PET-OMat-S (machine-learned potential) run on Zn3STe2 (space group P63mc), neutral S-on-Te antisite (site 1 of 2), 36-atom cell, from the pure elements finished: formation energy = -0.62 eV